Computed values

MnRh4Zn3 (space group Pmmm) was studied in DFT (r2SCAN), where its width of hyperbolic range equals 0.00 eV and its mean interband ε2 from 800 to 2500 nm equals 40.
Sc2Cu7 (space group R-3m) was studied in DFT (r2SCAN), where its width of hyperbolic range equals 0.00 eV and its mean interband ε2 from 800 to 2500 nm equals 37.
Ni6SnSb (space group P4/mmm) was studied in DFT (r2SCAN), where its width of hyperbolic range equals 0.00 eV and its mean interband ε2 from 800 to 2500 nm equals 48.
Within r2SCAN+rVV10, CaLa2MgN (space group P4/mmm) is found to have a width of hyperbolic range of 0.00 eV and a mean interband ε2 from 800 to 2500 nm of 20.